compound, symmetry, case, theory, remark, result
diamond cubic silicon, Fd-3m, "substitutional Mg, total spin moment of 1 μB in the -1 charge state and 0 μB in the -2 charge state", HISS, "such barriers missed their lab check, and real ones can be far lower", "classical electron-capture energy barrier from the crossing of the configuration-coordinate curves, initial charge -1 0.08 eV; activation barrier for capture of an electron at charge -1, Marcus model 0.07 eV; Marcus barrier for hole capture in charge state -2 0.82 eV"
4H-silicon carbide, P63mc, "carbon divacancy (V(C)–V(C)), both defects at cubic (k) sites of the C sublattice, net magnetic moment 1 μB when the charge is -1 and 0 μB when it is -2", r²SCAN, "such barriers missed their lab check, and real ones can be far lower", "classical electron-capture energy barrier from the crossing of the configuration-coordinate curves, initial charge -1 0.03 eV; activation barrier for capture of an electron at charge -1, Marcus model 0.02 eV"
IGZO (InGaZnO4), P2/m, "Zn vacancy, ordered cation arrangement, net magnetization 1 μB (q = +1), 0 μB (q = 0)", HISS, "one charge is never the lowest (negative U); such barriers missed their lab check, and real ones can be far lower", "classical electron-capture energy barrier from the crossing of the configuration-coordinate curves, initial charge +1 0.04 eV; activation barrier for capture of an electron at charge +1, Marcus model 0.05 eV; Marcus barrier for hole capture in charge state 0 0.00 eV"
monoclinic hafnium oxide, P21/c, "As-for-Hf substitution, total spin moment of 1 μB in the -2 charge state and 0 μB in the -3 charge state", HISS, "one charge is never the lowest (negative U); the same atoms are lower as another defect; such barriers missed their lab check, and real ones can be far lower", "classical electron-capture energy barrier from the crossing of the configuration-coordinate curves, initial charge -2 0.09 eV; activation barrier for capture of an electron at charge -2, Marcus model 0.08 eV"
CuAu-type In0.5Ga0.5As, -, "In vacancy, total spin moment of 2 μB in the -1 charge state and 1 μB in the -2 charge state", HSE, "such barriers missed their lab check, and real ones can be far lower", "classical electron-capture energy barrier from the crossing of the configuration-coordinate curves, initial charge -1 0.00 eV; activation barrier for capture of an electron at charge -1, Marcus model 0.00 eV; Marcus barrier for hole capture in charge state -2 0.18 eV"
wurtzite zinc oxide, P63mc, "N-for-O substitution, total spin moment of 1 μB in the 0 charge state and 0 μB in the -1 charge state", HISS, "this level is far from its measurements; from an extrapolated curve; such barriers missed their lab check, and real ones can be far lower", "classical barrier to hole trapping by the defect in charge state -1, from configuration-coordinate curves 0.54 eV"
wurtzite GaN, P63mc, "Ag on Ga's site, net spin 1 μB at charge -1 and 0 μB at charge -2, in a metastable form at charge -1", HISS, "from an extrapolated curve; such barriers missed their lab check, and real ones can be far lower", "classical barrier to hole trapping by the defect in charge state -2, from configuration-coordinate curves 1.54 eV"
alpha-quartz SiO2, P3221, "Mg on Si's site next to interstitial H, net spin 0 μB at charge +1 and 1 μB at charge 0, in a metastable form at charge +1", HISS, "it has rearranged away from the named sites; a lower electronic state was found; one vibration describes it poorly; from an extrapolated curve; such barriers missed their lab check, and real ones can be far lower", "classical electron-capture energy barrier from the crossing of the configuration-coordinate curves, initial charge +1 0.14 eV"
alpha-alumina, -, "interstitial Ru, total spin moment of 2 μB in the +4 charge state and 1 μB in the +3 charge state", HSE, "the same atoms are lower as another defect; it has rearranged away from the named sites; an unsure charge correction; such barriers missed their lab check, and real ones can be far lower", "classical barrier to hole trapping by the defect in charge state +3, from configuration-coordinate curves 0.00 eV; Marcus barrier for hole capture in charge state +3 0.00 eV"
β-silicon nitride, P63/m, "Si–vacancy complex (Si(N)–V(N)), on N bonded to 3 Si at 1.73 Å on average and N bonded to 3 Si at 1.74 Å on average, magnetization 0 μB per cell at charge 0 and 1 μB per cell at charge -1, not the lowest-energy form at charge -1", HSE, "one charge is never the lowest (negative U); such barriers missed their lab check, and real ones can be far lower", "classical electron-capture energy barrier from the crossing of the configuration-coordinate curves, initial charge 0 0.69 eV; activation barrier for capture of an electron at charge 0, Marcus model 0.55 eV"
zinc-blende Si0.5Ge0.5, -, "interstitial B, atomically ordered alloy, net magnetization 1 μB/cell (q = 0), 0 μB/cell (q = -1), metastable structure at q = 0", HISS, "one charge is never the lowest (negative U); from an extrapolated curve; such barriers missed their lab check, and real ones can be far lower", "classical electron-capture energy barrier from the crossing of the configuration-coordinate curves, initial charge 0 0.06 eV"
monoclinic gallium oxide, -, "W-for-Ga substitution, at the Ga site with 6 O neighbors (average distance 2.00 Å), spin moment 0 μB in the +3 charge state and 1 μB in the +2 charge state", HISS, "from an extrapolated curve; such barriers missed their lab check, and real ones can be far lower", "classical electron-capture energy barrier from the crossing of the configuration-coordinate curves, initial charge +3 0.66 eV"
hexagonal La2O3, P-3m1, "vacancy of La, net spin 0 μB at charge -1 and 1 μB at charge -2, in a metastable form at charge -2", HSE, "a lower electronic state was found; one charge is never the lowest (negative U); the carrier changes its orbital on the way; one vibration describes it poorly; from an extrapolated curve; such barriers missed their lab check, and real ones can be far lower", "classical electron-capture energy barrier from the crossing of the configuration-coordinate curves, initial charge -1 0.04 eV"
bixbyite In2O3, Ia-3, "vacancy of In, on the In site with 6 O neighbours at a mean 2.18 Å, net spin 1 μB at charge -2 and 0 μB at charge -3, in a metastable form at charge -2", HSE, "one charge is never the lowest (negative U); the carrier changes its orbital on the way; the host also self-traps holes; from an extrapolated curve; such barriers missed their lab check, and real ones can be far lower", "classical barrier to hole trapping by the defect in charge state -3, from configuration-coordinate curves 0.19 eV"
germanium-I, -, "substitutional Se, total spin moment of 0 μB in the +2 charge state and 1 μB in the +1 charge state", HISS, "such barriers missed their lab check, and real ones can be far lower", "classical barrier to hole trapping by the defect in charge state +1, from configuration-coordinate curves 2.02 eV; Marcus barrier for hole capture in charge state +1 2.09 eV"
monoclinic zirconia, -, "Re-for-Zr substitution, total spin moment of 1 μB in the +2 charge state and 2 μB in the +1 charge state", r²SCAN, "the host also self-traps holes; such barriers missed their lab check, and real ones can be far lower", "classical barrier to hole trapping by the defect in charge state +1, from configuration-coordinate curves 0.13 eV; Marcus barrier for hole capture in charge state +1 0.10 eV"
ordered Hf0.5Zr0.5O2, Pc, "Mn-for-Hf substitution, total spin moment of 3 μB in the 0 charge state and 4 μB in the -1 charge state", HSE, "the host also self-traps holes; such barriers missed their lab check, and real ones can be far lower", "classical barrier to hole trapping by the defect in charge state -1, from configuration-coordinate curves 0.08 eV; Marcus barrier for hole capture in charge state -1 0.02 eV"
C, Fd-3m, "Ni on C's site, net spin 3 μB at charge -1 and 2 μB at charge -2", HSE, "from an extrapolated curve; such barriers missed their lab check, and real ones can be far lower", "classical electron-capture energy barrier from the crossing of the configuration-coordinate curves, initial charge -1 0.28 eV"
zircon-type hafnium silicate, -, "Hf vacancy, total magnetic moment 2 μB for q = +2 and 1 μB for q = +1, metastable configuration at q = +1", HISS, "such barriers missed their lab check, and real ones can be far lower", "classical barrier to hole trapping by the defect in charge state +1, from configuration-coordinate curves 0.01 eV; Marcus barrier for hole capture in charge state +1 0.01 eV"